Al3TaTi2(110) surface (No. 47), 6.9 Å thick / optB86b-vdW / mean density of states in a window of roughly ±0.2 eV centred on E_F 1.022 states/eV per atom
Li2BaGeS4(100) surface (No. 121), 16.7 Å thick / PBE / E_vac − E_CBM 4.02 eV
NiTiSi2, slab model of the (100) surface, thickness: approx. 8 Å, indexing: ordered cell, substitution: Hf for outermost Ti / PBE / mean NN distance 2.416 Å / thickness d from the bottommost to the topmost atom 6.085 Å / first-neighbor distance from a substitutional site to the film's host atoms 2.601 Å
GaBP2 (P3m1), neutral P interstitial, 36-atom cell / LDA (remark: doubtful) / net spin magnetisation per cell 0.230 μ_B / highest spin magnetic moment among all atomic sites 0.059 μ_B